Simulation summary

Within r2SCAN+D3(BJ), MgSnO2 [P4mm] is found to have an energy relative to the Imma order of 14.27 meV/atom.